DFT results

- monoclinic Pb₃ZrTi₂O₉ (Pm, No. 6): PBE (remark: doubtful) harmonic mean of the directional hole effective masses 0.498 m0
- monoclinic lanthanum disilicate (La₂Si₂O₇) (P2₁/m, No. 11): r²SCAN harmonic mean of the directional hole effective masses 1.875 m0
- tetragonal NaLiI₆O₁₆ (P-4, No. 81), (100) in-plane biaxial strain of +1.6%, no out-of-plane cell relaxation: PBE (remark: doubtful) harmonic mean of the directional hole effective masses 3.270 m0
- orthorhombic Ge₂SiN₄ (Imma, No. 74), strained +5.4% in shear between [001] and [100]: PBEsol (remark: doubtful) harmonic mean of the directional hole effective masses 0.805 m0
- orthorhombic tungsten trioxide (WO₃) (Cmcm, No. 63), -1% [100] uniaxial strain: r²SCAN (remark: doubtful) harmonic mean of the directional hole effective masses 1.575 m0
- rhombohedral cadmium metastannate (CdSnO₃) (R32, No. 155), under biaxial strain of -1.5% in the (11-20) plane: PBE (remark: doubtful) harmonic mean of the directional hole effective masses 1.399 m0
- BaSrTi2O6 (I4mm), +2.4% biaxial strain in the (001) plane, other dimensions held: r²SCAN (remark: doubtful) harmonic mean of the directional hole effective masses 1.229 m0, energy relative to the unstrained structure 16.91 meV atom⁻¹
- marcasite iron disulfide (Pnnm, No. 58), (001) in-plane biaxial strain of +3%, no out-of-plane cell relaxation: PBE (remark: doubtful) harmonic mean of the directional hole effective masses 1.250 m0